First-principles data

Ne–Sr pair (neutral atoms, isolated), lowest electronic state found, head-on collision, by centre-of-mass energy by scalar-relativistic LDA (remark: not checked against measurements) => distance of closest approach (at 1000 eV) 0.460 Å, distance of closest approach (at 3000 eV) 0.3006 Å
amorphous indium gallium zinc oxide with an atomic ratio of In:Ga:Zn = 1:3:2, O atom (bonded to 2 Ga and 1 Zn; 2.84 Å from the defect) at an O vacancy holding one H (charge -1; as H on metal; the missing O was bonded to 3 Ga; nearest metals Ga at 1.6 Å, Ga at 1.8 Å, Ga at 2.1 Å, Ga at 3.4 Å and Ga at 3.6 Å) by LAK on r2SCAN geometries (remark: such values missed their lab check; a learned potential made the glass; metals trap two of the electrons, and in HSE06 such forms are almost never as stable as charge +1) => quadrupole coupling C_Q of ¹⁷O 4.48 MHz
Si vacancy near the HfO2/Si(001) interface, 1.7 Å into the Si from interface 1, the upper (001) face of Si against HfO2, at a site bonded to 4 Si by TASK (remark: one site in one model; the carrier is trapped on other atoms nearby; not converged with the cell's size; the same calculation in HSE06 missed its lab check) => transition level above valence band of Si (-1/-2) 0.90 eV
SiO2(101) surface (α-cristobalite) bearing 4.9 OH/nm² as single silanols, reaction O-Mo(NMe2)3* + H2O → O-Mo(NMe2)2(OH)* + HNMe2 (co-reactant's ligand exchange; following O-H* + Mo(NMe2)4 → O-Mo(NMe2)3* + HNMe2; the grafted Mo is bonded to one O of the surface), 1.63 nm² cell by rev-vdW-DF2//r2SCAN+rVV10 (remark: not checked against measurements; a structure isn't fully relaxed) => reaction energy (from the separated reactants to the separated products, at the best site found) -0.21 eV, reaction energy (from the separated reactants to the adsorbed products, before desorption) -0.66 eV, desorption energy of the gaseous product 0.84 eV
amorphous-phase Ga2O3, Ga atom (bonded to 4 O; 3.20 Å from the defect) at interstitial H (charge +1; as a hydroxyl; nearest metals Ga at 2.3 Å, Ga at 2.3 Å, Ga at 2.8 Å, Ga at 2.8 Å and Ga at 3.2 Å) by r²SCAN (remark: not checked against measurements; a learned potential made the glass; without the cell's charged background, about 0.2 eV higher per unit of positive charge; with the core hole its sign may differ) => initial-state Ga 1s binding-energy shift (relative to its element's mean in the defect-free film) 0.40 eV, initial-state Ga 1s binding-energy shift (relative to the same atom without the defect) 0.14 eV
dangling O bond (O bonded to only one Si) near the amorphous SiO2/single-layer MoS2 interface, 0.5 Å into the amorphous SiO2 from interface 1, Fermi level at the VBM of monolayer MoS2, against H2 molecules by r2SCAN+rVV10 (remark: one site in one model; not checked against measurements) => formation energy from the H-passivated site (charge -1) 3.26 eV
single interstitial W atom in a-Ru80P20, relaxed from the largest voids, mean over sites by r²SCAN (remark: a learned potential made the glass) => Bader charge of W (at rest) 0.98 e, Bader volume of W (at rest) 13.0 Å³, magnetic moment of W (at rest) 0.0 μB, distance from W to its nearest atom (at rest) 2.47 Å
the gas-phase ion-pair formation e⁻ + ZnMe(nBu) → ZnMe⁻ + nBu⁺ (rearranged) + e⁻ by B2GP-PLYP-D3(BJ)//ωB97X-D3(BJ) (remark: not checked against measurements) => thermochemical threshold energy at 0 K 9.16 eV